First-principles data

## InPt₂Gd (P6₃/mmc)
PBEsol+SOC results
magnetic moment per atom: 1.77 μ_B/atom

## (112̄0) SnCuSb surface (P3m1), 6.1 Å film
SevenNet-l3i5 (machine-learned potential) results
surface formation energy: 0.30 J/m^2

## (001) clinopyroxene FeCaGe₂O₆ surface, 7.8 Å film
HSE06 results
maximum atom-resolved spin moment: 3.558 μB

## Bi₂Sb₂S₃Te₃ (P2/m), isolated sheet, 3 layers
r2SCAN+D3(BJ) results
CBM depth below vacuum: 4.84 eV

## chalcopyrite GaAgS₂, mercury replacing silver, 1 in 8
r²SCAN results
substitution energy E_sub: 1.40 eV

## SnGeSi₄ (P3m1)
r²SCAN results
lattice constant a: 4.003 Å
c-axis lattice parameter: 19.69 Å

## GaInCdSiAs₄ (I4̄)
PBEsol0 results
calculated band gap: 1.80 eV

## Al₂CoY, (001)-oriented film, about 14 Å thick, with Ge for the outermost Al
HSE06 results
calculated band gap: 0.00 eV

## Ga₆Te₅Se (Cm), isolated sheet, 1 layer
MACE-MPA-0+D3(BJ) (machine-learned potential) results
energy of cleavage: 0.35 J/m^2

## Sc₂Sr₃O₅Te (P4/mmm), phosphorus replacing oxygen (4-fold site), 10% P
PBEsol results
remark: doubtful: the moment doesn't fit the electron count, so bands are partly filled on this k-mesh
calculated maximum gap around the Fermi energy: 1.581 eV
calculated occupied-unoccupied gap: 0.000 eV

## GaIn₃ScN₅ (R3m)
PET-OMat-S (machine-learned potential) results
bulk elastic modulus: 128 GPa

## Pt₃Ti₄ (R3̄), neutral vacant titanium site (site 2 of 3), 28-atom cell, Ti-rich
SevenNet-l3i5 (machine-learned potential) results
E_form: 1.32 eV